Computed values

## Ge5S2Se2Te(010) (space group Cm), 3.9 Å thick film
GGA-PBEsol results
conduction band minimum below the vacuum level: 3.96 eV

## strontium arsenide (SrAs) (space group Immm), (100) surface plane, 13.7 Å thick film
HISS results
conduction band minimum below the vacuum level: 2.48 eV

## cesium rubidium calcium chloride (CsRbCaCl4), (100)-oriented film, ≈8 Å thick, Ca → Cd substitution at the outermost Ca sites
HSEsol results
conduction band minimum below the vacuum level: 2.34 eV

## wolframite-type NiMoO4(001), 7.3 Å thick film
GGA-PBEsol results
remark: not the ground state
conduction band minimum below the vacuum level: 6.06 eV

## Rb2Cu2ZrS4 (space group C2/m), (010) surface, 7.6 Å film
r²SCAN results
conduction band minimum below the vacuum level: 2.42 eV

## calcium nickel oxide (Ca2Ni3O8) (space group C2/m), (110) surface plane, 5.0 Å thick film
HSEsol results
conduction band minimum below the vacuum level: 4.46 eV

## MgCdHg2Te4 (space group R3m), (11-20) surface, 4.6 Å film
r²SCAN results
conduction band minimum below the vacuum level: 3.43 eV

## yttrium scandium indium selenide (Y2ScIn3Se6) (space group C2/m), (010) surface plane, 18.0 Å thick film
r²SCAN+rVV10 results
conduction band minimum below the vacuum level: 3.03 eV

## InGeS3, free-standing 2D crystal
mBEEF results
conduction band minimum below the vacuum level: 4.88 eV

## post-perovskite CaSnO3(110), 6.0 Å thick film
r²SCAN results
conduction band minimum below the vacuum level: 3.09 eV

## BaMgAsF(100) (space group P4/nmm), 13.1 Å thick film
LDA results
conduction band minimum below the vacuum level: 2.65 eV

## calcium yttrium selenide (CaY2Se4) (space group Imma), (110) surface plane, 8.7 Å thick film
r²SCAN+rVV10 results
conduction band minimum below the vacuum level: 3.40 eV

## potassium copper oxide (KCuO2), (100)-oriented film, ca. 9 Å thick
r²SCAN results
conduction band minimum below the vacuum level: 3.08 eV

## Cd4HgSeTe4(010) (space group Cm), 6.8 Å thick film
HISS results
conduction band minimum below the vacuum level: 3.65 eV

## magnesium hafnium titanium nitride (Mg3Hf2TiN6), (100)-oriented film, thickness t ≈ 13 Å (ordered-cell indices)
GGA-PBEsol results
conduction band minimum below the vacuum level: 3.08 eV

## ordered GaP0.8Sb0.2(100) (space group I-4), 17.6 Å thick film
r²SCAN results
conduction band minimum below the vacuum level: 3.54 eV

## PbHfO3 (space group R-3), (10-11) surface, 13.9 Å film
SOGGA results
conduction band minimum below the vacuum level: 2.65 eV

## lanthanum oxide (LaO2) (space group C2/m), (010) surface plane, 4.1 Å thick film
HSE results
conduction band minimum below the vacuum level: 0.89 eV

## Li2BaSrSb2 (space group P-3m1), (11-20) surface, 4.8 Å film
LDA results
conduction band minimum below the vacuum level: 2.64 eV

## ordered PtS1.5Se0.5 (space group C2/m), free-standing 2D crystal, 1-layer slab
LDA results
conduction band minimum below the vacuum level: 4.75 eV

## CmCl3(0001) (space group P63/m), 4.1 Å thick film
r²SCAN results
conduction band minimum below the vacuum level: 4.20 eV

## Al3B2As5 (space group R3m), (11-20) surface, 3.7 Å film
GGA-PBEsol results
conduction band minimum below the vacuum level: 4.31 eV

## beryllium mercury sulfide (BeHg3S4) (space group I-42m), (100) surface plane, 14.0 Å thick film
N12 results
conduction band minimum below the vacuum level: 5.40 eV

## MgPb3S3Se(010) (space group Cm), 6.1 Å thick film
HSE results
conduction band minimum below the vacuum level: 3.83 eV

## Si(110) (space group C2/m), film thickness: 10.8 Å, termination: H
r²SCAN results
conduction band minimum below the vacuum level: 3.36 eV

## HfPtSe2Te2 (space group Cm), sheet, 3 layers
r²SCAN+D3(BJ)-ATM results
remark: doubtful
conduction band minimum below the vacuum level: 4.97 eV

## Al5NAs4(010) (space group Cm), 3.8 Å thick film
vdW-DF3-opt2 results
conduction band minimum below the vacuum level: 3.67 eV

## Sr2ZnPAs(110) (space group Cmc21), 16.3 Å thick film
MVS results
conduction band minimum below the vacuum level: 1.38 eV

## RbGaPH(11-20) (space group P3m1), 5.9 Å thick film
MS1 results
conduction band minimum below the vacuum level: 1.89 eV

## LaTiO3 (space group C2/m), (001) surface, 17.5 Å film
HSE results
conduction band minimum below the vacuum level: 2.58 eV

## Pb3S2Se (space group P21/m), (100) surface, 14.6 Å film
WC results
conduction band minimum below the vacuum level: 3.84 eV

## Ag2SnSe2Te(010) (space group Cmc21), 7.5 Å thick film
LDA results
conduction band minimum below the vacuum level: 4.65 eV